DFT results

At the HSE06 ΔSCF on r2SCAN geometries level, an In atom (with a share of the trapped electrons; neighbours O at 2.12, 2.16, 2.18 and 2.44 Å; nearest metal Ga at 2.70 Å; 1.44 Å from the defect) at an O vacancy with one H 2.9 Å away (charge -1; as H on metal; the missing O was bonded to 2 In, 1 Ga and 1 Zn; the metals nearest to the vacant site are In at 1.4 Å, Ga at 1.7 Å, In at 2.5 Å, Zn at 2.5 Å and In at 3.6 Å) in In-Ga-Zn oxide (amorphous, 3:1:1 metal atomic ratio) (remark: not checked against measurements; a learned potential made the glass; metals trap two of the electrons, and in HSE06 such forms are almost never as stable as charge +1; without the cell's charged background, about 0.2 eV higher per unit of positive charge) shows a ΔEB(In 3d) with respect to the pristine-film In average of -0.25 eV.

According to r2SCAN ΔSCF, an In atom (with a share of the trapped electrons; neighbours O at 2.11, 2.21, 2.27 and 2.52 Å; nearest metal In at 2.86 Å; 1.65 Å from the defect) at an O vacancy (charge 0; the missing O was bonded to 3 In and 1 Zn; nearest metals In at 1.6 Å, Zn at 1.8 Å, In at 2.0 Å, In at 2.9 Å and In at 3.7 Å) in non-crystalline In-Zn oxide of metal composition In:Zn = 2:1 (remark: not checked against measurements; a learned potential made the glass; includes a lasting rearrangement of the glass) has a ΔEB(In 3d) with respect to the pristine-film In average of -0.06 eV.

At the LAK ΔSCF on r2SCAN geometries level, an In atom (neighbours O at 2.09, 2.10, 2.16, 2.16 and 2.30 Å; nearest metal Ga at 3.01 Å) in In-Ga-Zn oxide (amorphous, 10:1:1 metal atomic ratio) (defect-free quenched configuration #6) (remark: not checked against measurements; a learned potential made the glass) shows a ΔEB(In 3d) with respect to the pristine-film In average of 0.17 eV.

According to r2SCAN ΔSCF, an In atom (with a share of the trapped electrons; neighbours O at 2.20, 2.21, 2.23, 2.25 and 2.25 Å; nearest metal In at 2.78 Å; 2.31 Å from the defect) at interstitial H (charge -1; as a hydroxyl; nearest metals Zn at 2.2 Å, In at 2.3 Å, In at 2.6 Å, In at 2.8 Å and In at 3.4 Å) in amorphous In-Zn oxide (In:Zn = 5:1) (remark: not checked against measurements; a learned potential made the glass; it may ionize in a larger cell; metals trap two of the electrons, and in HSE06 such forms are almost never as stable as charge +1; without the cell's charged background, about 0.2 eV higher per unit of positive charge) has a ΔEB(In 3d) with respect to the pristine-film In average of -0.38 eV.